Computed values

[r2SCAN+rVV10] hydrogenated amorphous silicon carbide (SiC:H) with 42% H (modelled as Si40C44H60), reaction Si-C + H2 → Si-H + H-C of one molecule with one Si-C bond, at one 1.88 Å bond picked as typical, with the attacked Si bonded to 1 H and 3 C, and the leaving C to 2 H and 2 Si at angles of 108°, 111° and 112° to the bond, with the molecule beside it, before it reacts (remark: the glass is a bond-switching model): Bader charge of the attacked Si = 2.72 e, Bader charge of the leaving C = -1.44 e, Bader charge of the molecule's attacking H = -0.02 e, Bader charge of the transferred H = 0.00 e